Q: What does r²SCAN+rVV10 give for SiH2Cl2 on Si(111) terminated by one CH3 group per surface Si atom (associative (non-dissociative) adsorption at 0.87 nm⁻²)?
A: The total Bader charge summed over the adsorbate atoms, net of nuclear charge is 0.00 e and the VL shift upon adsorption is -0.11 eV.

Q: What does LDA give for Ti-doped polar orthorhombic HfO2 (Pca2₁) with Ti on 6.25% of cation sites (ε_xx = ε_yy = +1% referred to the polar phase's (111) plane, this phase's own lowest-energy orientation, one SQS realization, Hf30Ti2O64) (remark: not checked against measurements)?
A: The ΔE vs. polar Pca21 film is 0.0 meV per formula unit.